Computed values

formula	space group	method	result
CaLa2Ni4In2	C2/m	r²SCAN	plasma frequency ω_p 3.04 eV; √⟨v_F²⟩ 3.26 ×10⁵ m/s; product of electrical resistivity ρ and carrier mean free path λ 19.0 ×10⁻¹⁶ Ω m²; plasma frequency along the direction where it is lowest 2.34 eV; largest principal plasma frequency 3.82 eV; product of resistivity and electron mean free path along the most favourable axis 13.0 ×10⁻¹⁶ Ω m²
V2MnRu	Fm-3m	r²SCAN	plasma frequency ω_p 4.53 eV; √⟨v_F²⟩ 3.76 ×10⁵ m/s; product of electrical resistivity ρ and carrier mean free path λ 9.49 ×10⁻¹⁶ Ω m²; transport spin polarization 27 %
monoclinic Fe2O(BO3)	P2_1/c, monoclinic	HSE	computed minimum direct band gap 1.40 eV
monoclinic Ca4PbS5	C2/m, monoclinic	HSE	computed energy band gap 3.27 eV
orthorhombic Ca2AgGa5	Cmcm, orthorhombic	r²SCAN	unscreened Drude plasma energy 3.87 eV; minimum principal-axis bare plasma energy ħω_p,min 2.61 eV; lowest bulk plasmon energy 12.50 eV; localized surface plasmon resonance quality factor −ε_1/ε_2 at 633 nm 0.18; solar absorptance of an opaque sample 37 %; luminous transmittance T_lum for a 10 nm thin film 18 %
monoclinic Y2Ti2SiO9	C2/m, monoclinic	r²SCAN	ρ 4.59 g/cc
rhombohedral K3CeU3S8	R-3m, rhombohedral	r²SCAN+rVV10	ΔH_f -1.87 eV per atom
monoclinic KPaCl6	C2/m, monoclinic	HSE	computed energy band gap 4.10 eV
orthorhombic TaNbAuZn	Cmm2, orthorhombic	r²SCAN	real part of the dielectric constant at a wavelength of 633 nm -5.7; imaginary part of the relative permittivity at 633 nm 23
YCm5N6	C2/m	HSE	computed energy band gap 0.00 eV
Ba3Au4Ge2	C2/m	r²SCAN	imaginary part of the dielectric constant due to interband transitions at 0.5 eV 60; imaginary part of the dielectric constant due to interband transitions at 0.75 eV 55; imaginary part of the dielectric constant due to interband transitions at 1 eV 27; imaginary part of the dielectric constant due to interband transitions at 1.25 eV 15; imaginary part of the dielectric constant due to interband transitions at 1.5 eV 16; imaginary part of the dielectric constant due to interband transitions at 2 eV 15
monoclinic AgBr5	P2_1/m, monoclinic	r²SCAN+rVV10	mean Bader effective charge Q_B of Ag 0.53 e; mean Bader effective charge Q_B of Br -0.11 e
monoclinic Rb2TaBr4Cl2	C2/m, monoclinic	r²SCAN+rVV10	conduction-band density-of-states effective mass 4.5 m₀; N_C (300 K) 2.4e+20 cm^-3; separation between the lowest conduction band and the next one of the same spin 0.06 eV; hole effective mass m_p* 16 m₀; valence band DOS mass 12 m₀; effective valence band density of states (300 K) 1.1e+21 cm^-3
orthorhombic TiCuAu2	Pmmn, orthorhombic	r²SCAN	L* 74; a* 3; color parameter b* -1; CIELAB chroma C* 3
Rb2NaGeBr5	Cmc21	r²SCAN+rVV10	Ge quadrupolar coupling magnitude 16.5 MHz; highest NQR transition frequency for Ge 2.66 MHz
Mg12InSn3	P4/mmm	r²SCAN	plasma frequency ω_p 6.28 eV; √⟨v_F²⟩ 9.97 ×10⁵ m/s; product of electrical resistivity ρ and carrier mean free path λ 13.0 ×10⁻¹⁶ Ω m²; plasma frequency along the direction where it is lowest 5.90 eV; largest principal plasma frequency 6.47 eV; product of resistivity and electron mean free path along the most favourable axis 12.2 ×10⁻¹⁶ Ω m²